With MACE-MPA-0 (machine-learned potential), we obtain for a freestanding sheet of AlS a lowest optical phonon at the zone centre (negative if imaginary) of 75.20 cm⁻¹.